Within PBEsol, AlCuCo [No. 69] is found to have a magnetization M of 0.37 μ_B/atom.